tetragonal RhOsGdSi₂ (space group I4̄m2, #119) by r2SCAN -> maximum ρλ over the transport axes 22.3 ×10⁻¹⁶ Ω m²
IrV2S4 (space group C2/m) by r2SCAN -> maximum ρλ over the transport axes 76.2 ×10⁻¹⁶ Ω m²